Simulation summary

orthorhombic Sr₂Si / G0W0@r2SCAN, with spin-orbit coupling where it matters, averaged at 300 K, over all directions / average hole effective mass (G0W0) 0.697 m_0
Cs₅Te₃ [I4/m] / G0W0@r2SCAN, with spin-orbit coupling where it matters, averaged at 300 K, over all directions / average hole effective mass (G0W0) 7.509 m_0
Ba₃Ga₃TaSi₂O₁₄ [P321] / G0W0@r2SCAN, with spin-orbit coupling where it matters, averaged at 300 K, over all directions / average hole effective mass (G0W0) 4.02 m_0
Ga2GeSe [P-4m2], start: r²SCAN, carriers: holes / G0W0@r2SCAN, with spin-orbit coupling where it matters, averaged at 300 K, over all directions / average hole effective mass (G0W0) 0.317 m_0
AlAsO₃ [R-3] / G0W0@r2SCAN, with spin-orbit coupling where it matters, averaged at 300 K, over all directions / average hole effective mass (G0W0) 1.247 m_0
chalcopyrite LiInTe₂ / G0W0@r2SCAN, with spin-orbit coupling where it matters, averaged at 300 K, over all directions / average hole effective mass (G0W0) 0.619 m_0
Sc₃GaO₆ [R-3] / G0W0@r2SCAN, with spin-orbit coupling where it matters, averaged at 300 K, over all directions / average hole effective mass (G0W0) 4.47 m_0
half-Heusler ZrNiSn [F-43m] / G0W0@r2SCAN, with spin-orbit coupling where it matters, averaged at 300 K, over all directions / average hole effective mass (G0W0) 1.095 m_0